We ran r2SCAN+rVV10 on 121Sb Mössbauer spectroscopy of La3FeSb (lanthanum iron antimonide) [Pm-3m] and found that its chemical isomer shift of antimony with respect to InSb is 1.44 mm/s and its e²qQ for Sb is 0.00 mm/s.
When ZnSnAs2 (zinc tin arsenide) [R3m] is calculated with r2SCAN+rVV10, the average Bader charge of Zn is 0.56 e, the average Bader charge of Sn is 0.78 e and the average Bader charge of As is -0.67 e.